{"formula": "WLa2O6", "sg": "Pbca, No. 61", "experiment": "WLa2O6 (phase not stated): formation enthalpy -2807 kJ/mol, or -3.233 eV/atom", "xc": "r2SCAN+rVV10", "ΔH_f [eV per atom]": -3.30}
{"formula": "NiGaTe2", "sg": "P-6m2", "xc": "r2SCAN+rVV10", "ΔH_f [eV per atom]": -0.29}